Computed values

Task: estimate the r²SCAN result for Ru2Cs2OF10 (space group P2/c).
Answer: total magnetic moment per atom 0.00 μB/atom

Task: estimate the r²SCAN result for Zn2Ru2SrB (space group P4/mmm).
Answer: L* value 68, CIELAB red-green coordinate a* -1, CIELAB b* (+ yellow, − blue) -5 and CIELAB chroma C* 6

Task: estimate the r²SCAN result for ZrY2O5 (space group Pnma).
Answer: average Y Bader charge 2.20 e, average Zr Bader charge 2.64 e and average O Bader charge -1.41 e

Task: estimate the r²SCAN result for strontium metaniobate (space group P63/mcm).
Answer: average Sr Bader charge 1.72 e, average Nb Bader charge 2.86 e and average O Bader charge -1.24 e

Task: estimate the HSE result for LaSbTe (space group Pnma).
Answer: calculated electronic band gap 0.00 eV

Q: What does r²SCAN give for NaCaAlSi2O7 (space group P21)?
A: The average electron effective mass is 0.48 m0.

Q: What does r2SCAN+rVV10 give for TaSr3As3O (space group Pnma)?
A: The pressure coefficient of the band gap dE_g/dP is -16.6 meV/GPa, the calculated volume deformation potential of the band gap a_V is 0.82 eV, the calculated direct band gap deformation potential ∂E_g,dir/∂ln V is 0.93 eV and the B is 49.1 GPa.

Q: What does r²SCAN give for Sc2Rh6C (space group Fm-3m)?
A: The distance between the nearest rhodium and carbon atoms is 2.03 angstrom and the distance between the nearest scandium and rhodium atoms is 2.81 angstrom.

Task: estimate the r²SCAN result for TlZnPdF6 (space group Imma).
Answer: Pd 4d orbital occupancy per atom 7.9, Pd 4d-band center vs. VBM (occupied states) -3.15 eV, F 2p orbital occupancy per atom 5.6 and F 2p-band center vs. VBM (occupied states) -4.28 eV

Task: estimate the r²SCAN result for Tb4N2Se3 (space group C2/m).
Answer: mean Bader atomic volume of terbium 16.8 Å³, mean Bader atomic volume of nitrogen 18.4 Å³ and mean Bader atomic volume of selenium 34.7 Å³

Task: estimate the r²SCAN result for CrMo2Si (space group Ama2).
Answer: maximum spin moment within an atomic sphere 1.32 μ_B, average spin splitting within 1 eV below the valence band maximum 0.128 eV, mean spin splitting ⟨ΔE_s⟩ of the empty bands (lowest 1 eV) 0.14 eV and maximum current spin polarization 22 %

Task: estimate the r²SCAN result for Fe3Al2B2 (space group Cmmm) (remark: metallic, and in good metals electrons carry most of the heat).
Answer: Pugh ratio (K/G) 1.41, longitudinal sound velocity v_L 7.65 km s⁻¹, transverse sound velocity 4.62 km s⁻¹, v_m 5.11 km s⁻¹, Debye temperature T_D 706 K and κ_min 2.0 W m⁻¹ K⁻¹